When Li5GaGe2O8 in P21 is calculated with r2SCAN, the density of states effective mass for electrons is 0.48 m_0, the conduction-band effective DOS at 300 K is 8.3e+18 cm^-3, the energy separation between the two lowest conduction bands is 1.21 eV, the hole effective mass mp* is 12 m_0, the density of states effective mass of holes is 11 m_0 and the hole effective density of states (Nv) at 300 K is 9.5e+20 cm^-3.
When Sr4TiMo3O12 in P2/m, monoclinic is calculated with r2SCAN+U, the density of states effective mass for electrons is 2.6 m_0, the conduction-band effective DOS at 300 K is 1.1e+20 cm^-3, the gap to the next-higher conduction band in the same spin channel is 0.21 eV, the hole effective mass mp* is 3.6 m_0, the density of states effective mass of holes is 6.0 m_0 and the hole effective density of states (Nv) at 300 K is 3.7e+20 cm^-3.
We ran r2SCAN+rVV10 on C3H12CuN2O9S in P-1, triclinic and found that its density of states effective mass for electrons is 12 m_0, its conduction-band effective DOS at 300 K is 1.1e+21 cm^-3, its gap to the next-higher conduction band in the same spin channel is 0.02 eV, its energy of the opposite-spin conduction band minimum above the CBM is 2.47 eV, its hole effective mass mp* is 25 m_0 and its density of states effective mass of holes is 9.9 m_0.
We ran r2SCAN+rVV10 on BaSnOTe in Pnma, orthorhombic and found that its density of states effective mass for electrons is 0.44 m_0, its conduction-band effective DOS at 300 K is 7.3e+18 cm^-3, its energy separation between the two lowest conduction bands is 0.04 eV, its hole effective mass mp* is 0.56 m_0, its density of states effective mass of holes is 1.5 m_0 and its hole effective density of states (Nv) at 300 K is 4.5e+19 cm^-3.
When Ba6PtRu2O12Cl2 in P-3m1 is calculated with r2SCAN, the density of states effective mass for electrons is 5.7 m_0, the conduction-band effective DOS at 300 K is 3.4e+20 cm^-3, the gap to the next-higher conduction band in the same spin channel is 0.03 eV, the hole effective mass mp* is 8.3 m_0, the density of states effective mass of holes is 9.0 m_0 and the hole effective density of states (Nv) at 300 K is 6.8e+20 cm^-3.
We ran r2SCAN+rVV10 on C4H12N10O8 in P-1, triclinic and found that its density of states effective mass for electrons is 10 m_0, its conduction-band effective DOS at 300 K is 8e+20 cm^-3, its energy separation between the two lowest conduction bands is 0.09 eV, its hole effective mass mp* is 4.4 m_0, its density of states effective mass of holes is 4.7 m_0 and its hole effective density of states (Nv) at 300 K is 2.6e+20 cm^-3.
When Hf2PdPtSn2 in Pm is calculated with r2SCAN, the density of states effective mass for electrons is 0.70 m_0, the conduction-band effective DOS at 300 K is 1.5e+19 cm^-3, the energy separation between the two lowest conduction bands is 0.16 eV, the hole effective mass mp* is 0.67 m_0, the density of states effective mass of holes is 2.3 m_0 and the hole effective density of states (Nv) at 300 K is 9e+19 cm^-3.
We ran r2SCAN on Na2Ba2B10O17(OH)2 in C2, monoclinic and found that its density of states effective mass for electrons is 0.65 m_0, its conduction-band effective DOS at 300 K is 1.3e+19 cm^-3, its energy separation between the two lowest conduction bands is 1.36 eV, its hole effective mass mp* is 17 m_0, its density of states effective mass of holes is 11 m_0 and its hole effective density of states (Nv) at 300 K is 8.8e+20 cm^-3.
When Cs3RbK2F6 in C2/m, monoclinic is calculated with r2SCAN, the density of states effective mass for electrons is 0.46 m_0, the conduction-band effective DOS at 300 K is 7.8e+18 cm^-3, the energy separation between the two lowest conduction bands is 1.19 eV, the hole effective mass mp* is 6.9 m_0, the density of states effective mass of holes is 19 m_0 and the hole effective density of states (Nv) at 300 K is 2.1e+21 cm^-3.
When Tl2Sc2USe6 in C2/m, monoclinic is calculated with r2SCAN+rVV10, the density of states effective mass for electrons is 2.2 m_0, the conduction-band effective DOS at 300 K is 8.1e+19 cm^-3, the gap to the next-higher conduction band in the same spin channel is 0.23 eV, the energy of the opposite-spin conduction band minimum above the CBM is 0.67 eV, the hole effective mass mp* is 2.2 m_0 and the density of states effective mass of holes is 2.1 m_0.
We ran r2SCAN+rVV10 on C8H6Cl4CuN4 in P2_1/c, monoclinic and found that its density of states effective mass for electrons is 10 m_0, its conduction-band effective DOS at 300 K is 8.4e+20 cm^-3, its gap to the next-higher conduction band in the same spin channel is 0.00 eV, its hole effective mass mp* is 5.6 m_0, its density of states effective mass of holes is 6.4 m_0 and its hole effective density of states (Nv) at 300 K is 4.1e+20 cm^-3.
We ran r2SCAN on LiSc2NbN4 in Fmm2, orthorhombic and found that its density of states effective mass for electrons is 1.0 m_0, its conduction-band effective DOS at 300 K is 2.6e+19 cm^-3, its energy separation between the two lowest conduction bands is 1.01 eV, its hole effective mass mp* is 0.97 m_0, its density of states effective mass of holes is 1.8 m_0 and its hole effective density of states (Nv) at 300 K is 6.3e+19 cm^-3.
When C12H12Cu3N8 in P-1, triclinic is calculated with r2SCAN+rVV10, the density of states effective mass for electrons is 14 m_0, the conduction-band effective DOS at 300 K is 1.4e+21 cm^-3, the gap to the next-higher conduction band in the same spin channel is 1.99 eV, the energy of the opposite-spin conduction band minimum above the CBM is 2.02 eV, the hole effective mass mp* is 2.2 m_0 and the in-plane hole mass is 3.8 m_0.
We ran r2SCAN on Sr6ZnOs2O12 in C2/m, monoclinic and found that its density of states effective mass for electrons is 12 m_0, its conduction-band effective DOS at 300 K is 1.1e+21 cm^-3, its gap to the next-higher conduction band in the same spin channel is 0.01 eV, its hole effective mass mp* is 2.4 m_0, its density of states effective mass of holes is 8.1 m_0 and its hole effective density of states (Nv) at 300 K is 5.7e+20 cm^-3.
We ran r2SCAN+rVV10 on Fr2HgCl4 in I4/mmm, tetragonal and found that its density of states effective mass for electrons is 0.60 m_0, its conduction-band effective DOS at 300 K is 1.2e+19 cm^-3, its energy separation between the two lowest conduction bands is 2.88 eV, its hole effective mass mp* is 0.60 m_0, its density of states effective mass of holes is 1.6 m_0 and its hole effective density of states (Nv) at 300 K is 4.9e+19 cm^-3.
We ran r2SCAN+rVV10 on C20H40CoN4O12 in P-1, triclinic and found that its density of states effective mass for electrons is 8.3 m_0, its conduction-band effective DOS at 300 K is 6e+20 cm^-3, its gap to the next-higher conduction band in the same spin channel is 0.00 eV, its energy of the opposite-spin conduction band minimum above the CBM is 0.06 eV, its hole effective mass mp* is 39 m_0 and its density of states effective mass of holes is 8.8 m_0.
When RbNaPuO3 in P21/m is calculated with r2SCAN, the density of states effective mass for electrons is 15 m_0, the conduction-band effective DOS at 300 K is 1.5e+21 cm^-3, the gap to the next-higher conduction band in the same spin channel is 0.17 eV, the density of states effective mass of holes is 18 m_0, the hole effective density of states (Nv) at 300 K is 1.9e+21 cm^-3 and the separation of the two highest valence bands in the VBM spin channel is 0.07 eV.
We ran r2SCAN on CuInZrS3 in P2_1/m, monoclinic and found that its density of states effective mass for electrons is 1.3 m_0, its conduction-band effective DOS at 300 K is 3.8e+19 cm^-3, its energy separation between the two lowest conduction bands is 0.14 eV, its hole effective mass mp* is 1.6 m_0, its density of states effective mass of holes is 3.2 m_0 and its hole effective density of states (Nv) at 300 K is 1.5e+20 cm^-3.
We ran r2SCAN+rVV10 on Cs2InSn2Br7 in I4/mmm, tetragonal and found that its density of states effective mass for electrons is 0.84 m_0, its conduction-band effective DOS at 300 K is 1.9e+19 cm^-3, its energy separation between the two lowest conduction bands is 0.00 eV, its hole effective mass mp* is 0.18 m_0, its density of states effective mass of holes is 0.48 m_0 and its hole effective density of states (Nv) at 300 K is 8.5e+18 cm^-3.
When C12H26Cl4N2O2Pt in P-1, triclinic is calculated with r2SCAN+rVV10, the density of states effective mass for electrons is 8.8 m_0, the conduction-band effective DOS at 300 K is 6.5e+20 cm^-3, the energy separation between the two lowest conduction bands is 0.75 eV, the hole effective mass mp* is 5.9 m_0, the density of states effective mass of holes is 9.6 m_0 and the hole effective density of states (Nv) at 300 K is 7.4e+20 cm^-3.
When Rb2AuH in Cmcm is calculated with r2SCAN+rVV10, the density of states effective mass for electrons is 1.0 m_0, the conduction-band effective DOS at 300 K is 2.7e+19 cm^-3, the energy separation between the two lowest conduction bands is 1.23 eV, the hole effective mass mp* is 0.81 m_0, the density of states effective mass of holes is 1.4 m_0 and the hole effective density of states (Nv) at 300 K is 4.1e+19 cm^-3.
We ran r2SCAN on Na2P2S6 in P2_1/m, monoclinic and found that its density of states effective mass for electrons is 4.3 m_0, its conduction-band effective DOS at 300 K is 2.2e+20 cm^-3, its energy separation between the two lowest conduction bands is 0.13 eV, its hole effective mass mp* is 2.9 m_0, its density of states effective mass of holes is 6.4 m_0 and its hole effective density of states (Nv) at 300 K is 4e+20 cm^-3.
We ran r2SCAN+rVV10 on RbMgAuS2 in Cmme, orthorhombic and found that its density of states effective mass for electrons is 0.45 m_0, its conduction-band effective DOS at 300 K is 7.6e+18 cm^-3, its energy separation between the two lowest conduction bands is 0.57 eV, its hole effective mass mp* is 0.57 m_0, its density of states effective mass of holes is 2.1 m_0 and its hole effective density of states (Nv) at 300 K is 7.5e+19 cm^-3.
When Tb3CoGaS7 in P63 is calculated with r2SCAN, the density of states effective mass for electrons is 4.4 m_0, the conduction-band effective DOS at 300 K is 2.3e+20 cm^-3, the gap to the next-higher conduction band in the same spin channel is 0.48 eV, the hole effective mass mp* is 5.0 m_0, the density of states effective mass of holes is 4.5 m_0 and the hole effective density of states (Nv) at 300 K is 2.4e+20 cm^-3.